r2SCAN+rVV10//rev-vdW-DF2 predicts that the reaction CH2CHCH* → CH2CCH* + H* on Al/Rh-terminated RhAl(110) precovered with 5.9 Al(CH3) per nm² (1.01 nm² cell) (remark: not checked against measurements; the layer rearranges into a higher form than its reference, and a lower one may exist; an adsorbed state may be short-lived) has a surface reaction energy ΔE, each adsorbate in its own cell of 0.18 eV. r2SCAN on r2SCAN+rVV10 geometries gives a C atom (bonded to 2 H and C, and to Zn of the surface) of intact adsorbed C2H4 on hydroxylated wurtzite ZnO(0001), with 5.6 bridging OH per nm² (coverage 0.92 per nm²) (remark: the slab has an unscreened polarization field; a bond of the surface opens) a Bader effective charge of carbon in the ground state of -0.26 e, a Bader charge of C with the core hole (hole charge included) of -1.12 e and a Bader electron gain ΔN of the adsorbate in response to core ionization (overestimates the transferred charge) of 0.43. RPBE//rev-vdW-DF2 gives RuCl4 adsorbed on Ru(0001) already carrying 11.8 H adatoms per square nanometre (A = 1.02 nm²) (remark: the same calculation in rev-vdW-DF2 missed its lab check on clean surfaces) an adsorption energy (negative values indicate binding) of -1.63 eV. r2SCAN ΔSCF on r2SCAN+rVV10 geometries gives a surface Rh atom (bonded to H and 9 Rh, and to C of the adsorbate; 0.1 Å above the adsorbate-free surface's top heavy atom) beside the adsorbed product of the step AlMe3 → AlMe2* + Me* on bare Rh(111) (coverage 1.01 per nm²) (remark: its lab check passed, but had no case like this; the product may have lower forms) a BE(Rh 3d5/2) relative to the Fermi edge with single-line experimental calibration of 307.06 eV, a XPS chemical shift of Rh 3d5/2 from the substrate component of -0.16 eV, a Rh 3d5/2 core-level shift excluding final-state screening, relative to the same line of the substrate of -0.25 eV and a core-hole screening contribution to the Rh 3d5/2 BE shift relative to the substrate signal of 0.09 eV. ωB97M-V/SMD//B3LYP-D4 predicts that the first transition state in the aqueous cleavage of the Si-C bond of SiF3-CH2F (a cluster model of a low-k film, as made or after a plasma) by HF (3 further explicit waters, etchant at 1 mol/L, associative path; at this point: Si-F forms, Si-O forms and H transfer) has a Wiberg index of the scissile Si–C bond to the leaving group of 0.75, an intrinsic atomic orbital partial charge on the central silicon atom of 1.90 e and an IAO-derived partial atomic charge on the C being displaced of -0.36 e. LAK on r2SCAN geometries gives InGaZnO4 (R3m) with Mn on 11.1% of the Zn sites (1.4×10²¹ cm⁻³) (crystal with Ga and Zn in separate layers, periodic array of neutral dopants, at the undoped r2SCAN lattice, no spin-orbit coupling) (remark: not checked against measurements; the valence band edge is ill-defined) a calculated mean energy of the third-lowest majority-spin impurity band in the gap above the valence band edge of 1.70 eV, a calculated bottom of the third-lowest majority-spin impurity band in the gap (above the valence band edge) of 1.66 eV, a calculated top of the third-lowest majority-spin impurity band in the gap (above the valence band edge) of 1.73 eV, a third-lowest in-gap impurity band occupancy, majority channel of 100 %, a share on Mn of the third-lowest majority-spin impurity band in the gap of 71 % and a share on Mn's neighbors of the third-lowest majority-spin impurity band in the gap of 17 %. DFT (r2SCAN) predicts that a Ga atom (bonded to 4 O; to 5 O without the defect; 2.50 Å from the defect) at an O vacancy holding one H (charge +1; as H on metal; the missing O was bonded to 3 Ga; nearest metals Ga at 1.8 Å, Ga at 1.9 Å, Ga at 2.5 Å, Zn at 3.4 Å and Zn at 3.6 Å) in gallium zinc oxide (amorphous, 1 Ga per 2 Zn) (remark: such values missed their lab check; a learned potential made the glass; includes a lasting rearrangement of the glass; the sign means little, as η is near 1) has a ⁷¹Ga C_Q of -20.0 MHz and a quadrupole asymmetry parameter η of 0.99. HSE06 ΔSCF gives an added O atom (bonded to 2 Si at 1.64 to 1.67 Å with an angle of 95°; 3.2 Å into the amorphous Si3N4 from the interface) at interstitial O (charge -2; 3.2 Å into the amorphous Si3N4 from the interface) in a stack of SiO2/Si3N4 stack (remark: atoms' shifts narrowly missed their lab check; one small model of the interface; not converged with the cell's size; includes this model's interface dipole) an E_B − ⟨E_B⟩ for O 1s (average taken inside the amorphous SiO2 without the defect) of -2.38 eV. hybrid DFT (HSE06) gives La_Si in 4H-CSi (neutral defect with 1 unpaired electron, at the Si k site of the 4H polytype) (remark: from a small supercell, whose images affect the defect strongly; the force constants are rough) a spring constant for stretching between lanthanum and the closest carbon atom of 9.5 eV/Å², a radial force constant k_r between La and each of the 2nd to 3rd closest neighbouring C atoms of 10.4 eV/Å² and a La–C stretching force constant for the 4th nearest C atom of 9.7 eV/Å². r2SCAN+rVV10 on rescaled PBEsol geometries gives a large monolayer island on the (111) surface of Cu (space group Fm-3m) (unreconstructed, Wulff shape at 0 K from the A step (close-packed, with a square microfacet), the B step (close-packed, with a triangular microfacet) and the open step along [11-2]) (remark: this method missed its lab check) a relative contribution of open step edges parallel to [11-2] to the island's boundary length of 5 %. hybrid DFT (HSE06) predicts that H_i–F_O in cubic O3Y2 (space group Ia-3) (charge -1, spin 1/2, about C1 symmetry, nucleus: Y with 6 O at 2.24 to 2.38 Å, 3.66 Å from the atom with the most spin) (remark: hardly checked against measurements for such a metal; the orbital term is left out, and may be large; the isotropic part lacks core polarization) has a smallest-magnitude principal component of A(⁸⁹Y) of -20.2 MHz, a ⁸⁹Y principal hyperfine coupling constant (intermediate in magnitude) of -21.2 MHz and a ⁸⁹Y principal hyperfine coupling constant (largest in magnitude) of -29.9 MHz. TASK on r2SCAN+rVV10 geometries gives a short-circuited Mo(110)/ZrO2(001)/Mo(110) capacitor with a polar Pca2_1 film (film of 8 cation layers, bcc Mo adopting the film's in-plane lattice, abrupt interfaces, one polarization domain, polarization with cubic fluorite as the zero, top-interface outermost cations each with 1/2 O less and 1/2 F more, P oriented toward the top interface) (remark: the same calculation in HSE06 missed its lab check) a Φ_n (P pointing away from the interface) of 1.75 eV, a Φ_n (P pointing toward the interface) of 1.95 eV, a hole Schottky barrier height with polarization pointing away from the interface of 3.36 eV and a p-type Schottky barrier with polarisation pointing towards the interface of 3.17 eV. DFT (r2SCAN) predicts that W replacing Ru at the Σ9 (221) symmetric tilt boundary about [1-10] in CsCl-type RuAl (solute concentration at the boundary of 1 atom/0.80 nm²) (remark: not checked against measurements) has a solute binding energy at the most stable site relative to a substitutional site in bulk RuAl, negative if bound of -1.06 eV. r2SCAN+rVV10 gives polar orthorhombic (Pca21) ZrO2 with Nd on 6.25% of the cation sites and compensating vacancies on 1.56% of the O sites ((111) film at -2% biaxial strain, one quasi-random Zr30Nd2O63 cell) a CN_eff(Nd) of 6.9, a mean bond length around Nd of 2.360 angstrom, a CN_eff(Zr) of 6.6, a mean bond length around Zr of 2.130 angstrom, a CN_eff(O) of 3.3 and a mean bond length around O of 2.135 angstrom. r2SCAN+rVV10 predicts that the band of the O-H stretch of weakly hydrogen-bonded OH bonded to Si (the higher in wavenumber of 2 such; 2 modes per cell) at the reacting site before the step O-H* + HfCp(NMe2)3 → O-Hf(C5H5)(NMe2)2* + HNMe2 on hydroxylated (101) face of α-cristobalite SiO2 with 4.9 OH nm⁻² present as single silanols (simulation cell of 1.6 nm²) (remark: not checked against measurements) has an infrared intensity I_⊥ (per cell, field perpendicular to the surface plane) of 7.8 km/mol. ωB97M-V//ωB97X-D3(BJ) gives gaseous MoO(C2H5)Cl2 a ground-state spin multiplicity (2S+1) of 2. r2SCAN molecular dynamics gives one impact of a neutral 25 eV H atom on clean MgO(100) (incident along the normal, aimed at a point 0.1 Å from the highest Mg atom, on a line that passes 0.10 Å from Mg at the top and 0.09 Å from O 2.1 Å below the top, slab at 0 K, depths below the host's highest atom, negative above it) (remark: the pseudopotentials make the closest collision's repulsion too high; one trajectory, not a mean) a PE gain (t = 0.1 fs) of -0.04 eV, a PE gain (t = 1 fs) of -0.09 eV, a PE gain (t = 1.9 fs) of -0.13 eV, a PE gain (t = 2.9 fs) of 0.88 eV, a PE gain (t = 3.9 fs) of 11.72 eV and a PE gain (t = 4.4 fs) of 23.62 eV. DFT (r2SCAN) gives H_i–Si_Al in alpha-Al2O3 (μ_tot(q = -1) = 1 μB, μ_tot(q = -2) = 0 μB, q = -1 in a metastable atomic configuration) (remark: it has rearranged away from the named sites; such values missed their lab check) a lattice relaxation energy in charge state -1, starting from the relaxed structure of charge state -2 of 2.13 eV, a S_HR in charge state -1, from the geometry of charge state -2 of 35, a ħΩ (charge -1, -1/-2 configuration coordinate) of 56 meV, a lattice relaxation energy in charge state -2, starting from the relaxed structure of charge state -1 of 2.00 eV, a S_HR in charge state -2, from the geometry of charge state -1 of 29 and a ħΩ (charge -2, -1/-2 configuration coordinate) of 62 meV. hybrid DFT (HSE06) gives Li_i–Be_Ga in β-Ga2O3 (charge +1, spin 1/2, on the Ga site with 4 O at a mean 1.84 Å, about Cs symmetry, nucleus: Ga with 4 O at 1.82 to 1.89 Å, 4.25 Å from the atom with the most spin, mean of 2 alike) a C_Q(⁶⁹Ga) of 20.7 MHz, a η of 0.39, a ∫(ρ↑ − ρ↓) dV over the atom's Voronoi cell of 0.001 electrons, a p-orbital spin population in the atom's PAW sphere of 0.001 electrons and a d-projected spin magnetization within the atom's PAW sphere of 0.001 electrons. r2SCAN+rVV10 predicts that the reaction Te-O + HF → Te-F + H-O of one molecule with one Te-O bond in TeO2 (amorphous) (reaction at the bond whose TS lies lowest of those examined) (remark: barely checked against measurements; a learned potential made the glass; probably about 0.2 eV too low, to judge by coupled cluster on molecules; the molecule may have easier ways to react) has an activation barrier ΔE‡ referenced to the molecule's most stable precursor state at the bond of 0.55 eV. HISS + transition-state theory with r2SCAN prefactors gives an O vacancy in amorphous InGaZnO4 (cooled at 270 K/ps) (168-atom sample no. 4) (remark: a learned potential made the glass; not checked against measurements; corrected for the glass's own relaxation) a log10 of the Arrhenius prefactor of the diffusivity in cm²/s for charge +2 between 100 and 400 °C of -0.6. HSE06 ΔSCF on r2SCAN geometries gives an O atom (neighbours Ga at 1.85 Å (which has 4 O), Ga at 1.91 Å (5 O), Ga at 2.00 Å (5 O)) in amorphous Ga-Zn oxide (Ga:Zn = 5:1) (defect-free, quenched sample 4) (remark: not checked against measurements; a learned potential made the glass) an O 1s core-level binding energy shift relative to the O average in the defect-free film of -0.23 eV. HSE06 on r2SCAN geometries predicts that an O atom (neighbours Zn at 1.99 Å (which has 4 O), Zn at 2.04 Å (4 O), Zn at 2.06 Å (4 O), In at 2.21 Å (5 O); 3.72 Å from the defect) at interstitial H (charge -1; as H on metal; nearest metals Zn at 1.7 Å, Zn at 1.7 Å, Zn at 2.5 Å, Zn at 2.7 Å and In at 3.0 Å) in a-InGaZnO (In:Ga:Zn = 2:1:3) (remark: such values missed their lab check; a learned potential made the glass; usually not the lowest form at this charge; includes a lasting rearrangement of the glass) has a C_Q (e²qQ/h) of ¹⁷O of -1.00 MHz and a quadrupole asymmetry parameter η of 0.58. hybrid DFT (HSE06) predicts that S substitutional at the Te site of freestanding single-layer GaTe (remark: such sites, shapes and spins missed their lab check) has a total spin moment, charge state +1 of 1 μB, a separation between the S atom and its closest neighbour, Ga, for q = +1 of 2.36 angstrom, a Bader charge of the S atom in charge state +1 of -0.93 e, a total spin moment, charge state 0 of 0.0 μB, a separation between the S atom and its closest neighbour, Ga, for q = 0 of 2.38 angstrom and a Bader charge of the S atom in charge state 0 of -0.95 e. rev-vdW-DF2 gives the band of the Si-N stretch of NH2 bonded to Si (2 modes per cell) at the reacting site after the step N-H* + SiPh(OMe)3 → N-SiPh(OMe)2* + MeOH on (0001)-oriented β-Si3N4 with 6.0 NH2 and 6.0 NH surface species per nm² (simulation cell of 1.5 nm²) (remark: such values missed their lab check in r2SCAN+rVV10; the product may have lower forms) a mean harmonic wavenumber weighted by IR intensity of 816 cm^-1. rev-vdW-DF2//r2SCAN+rVV10 gives the etch step HCl(g) → Cl (held as an anion, near the surface but with no covalent bond to it) + H (on 1 O) (HCl splitting its H-Cl bond, starting over Ta and O) on amorphous Ta2O5 with 4.7 OH per nm² (1.27 nm² cell) (remark: not checked against measurements; one patch of a glass that a learned potential made; the surface is metastable, as it has a lower form) an energy change on adsorption of the intact reactant (negative if bound) of -0.56 eV, a reaction energy ΔE_r (product relative to isolated reactants) of -0.76 eV and an energy of the same dissociation from the separated reactants to its lowest product found, which may be bonded otherwise than in the equation of -0.93 eV. optB88-vdW//rev-vdW-DF2 gives the reaction Ti(CH3NCH2)(N(CH3)2)* → Ti(N(CH3)2)* + CH3NCH2* on Al-terminated Al3Ti(110) precovered with 8.6 C per nm² (A = 1.4 nm²) (remark: the same calculation in rev-vdW-DF2 missed its lab check on clean surfaces' barriers; the surface itself rearranges; the layer rearranges into a higher form than its reference, and a lower one may exist; the layer has a lower arrangement that the search missed; the barrier may be too high, as the path starts above the reactants' lowest state; may include a further rebuilding of the surface) an activation energy from the adsorbed reactant of 1.59 eV. hybrid DFT (HSE06) gives Sr_Zr–Nb_Zr in m-O2Zr (charge -2, spin 1/2, about C1 symmetry, nucleus: Zr with 7 O at 2.06 to 2.27 Å, 3.41 Å from the atom with the most spin) (remark: hardly checked against measurements for such a metal; the isotropic part is numerically unsure by about 3 MHz; the isotropic part lacks core polarization) a zirconium-91 principal hyperfine coupling (smallest in magnitude) of -8.74 MHz, a zirconium-91 principal hyperfine coupling (intermediate in magnitude) of -9.60 MHz and an A(⁹¹Zr) principal value (largest in magnitude) of -10.5 MHz. optB88-vdW on rev-vdW-DF2 geometries gives an ordered monolayer of the alkyne C6H10 (R-C≡CH → RCC* + ½ H2, R = butyl) on clean silver (111) surface (3.97 molecules/nm², 2 per cell) (remark: this kind of calculation missed its lab check; such changes were mostly too negative; noisy by about 0.05 eV) a ΔWF upon coating of -1.46 eV. PBEsol on r2SCAN+rVV10 geometries predicts that SrTiO3 (perovskite, 8 f.u. cell, 4 Ba in place of Sr) (one quasi-random cell, (110) film clamped to the lattice of SrRuO3, space group Ama2, pseudocubic axes a ≤ b) (remark: this method missed its lab check; functionals give different space groups; for one orientation of the dopants) has an optical relative permittivity parallel to a of 6.10, an ε^∞_bb of 6.10 and an optical permittivity ε_∞ along c of 6.38. r2SCAN+rVV10 predicts that the reaction Si-C + CH3OH → Si-OCH3 + H-C of one molecule with one Si-C bond in non-crystalline silicon oxycarbide containing 9 atom % C but no H (simulation cell Si42C10O64) (at one 1.92 Å bond picked as typical, with the attacked Si bonded to 2 O and 2 C, and the leaving C to 4 Si at angles of 100°, 110° and 113° to the bond, with the molecule beside it, before it reacts) (remark: the glass is a bond-switching model) has a Bader charge on Si at the site of attack of 3.01 e, a QTAIM charge of the leaving C atom of -2.66 e, an atoms-in-molecules (AIM) net charge of the molecule's oxygen of -1.18 e and a Bader charge on the transferred H atom of 0.62 e. DFT (r2SCAN) gives a substitutional chlorine impurity (Cl_O) in an amorphous oxide of In and Zn in the atomic ratio 1:3 (site: O, original coordination: 4 Zn (1.92, 1.96, 1.99, 2.02 Å)) (remark: a learned potential made the glass; not checked against measurements; one site in one model) a Fermi level, counted upwards from the conduction band minimum, at which the ion takes two electrons and parts into a neutral O vacancy and a distant ion (charge +1) of 1.27 eV.